SiH2Cl2 adsorbed on a silicon-terminated Mo3Si(110) slab precovered with 17.0 oxygen atoms per nm², surface cell area 1.35 nm² / rev-vdW-DF2 (remark: the surface itself rearranges; the layer rearranges into a lower form than its reference; it may split as it lands; the search may have missed a lower arrangement of the layer; may include a further rebuilding of the surface) / longest intra-adsorbate Cl-Si bond length 2.11 Å / d(Si–H) in the adsorbate 1.48 Å
SiHCl3 adsorbed on an IrSi(011) slab (axes b < a < c), Si-terminated and precovered with 5.1 F per nm², surface cell area 1.57 nm² / rev-vdW-DF2 / longest intra-adsorbate Cl-Si bond length 2.04 Å / d(Si–H) in the adsorbate 1.54 Å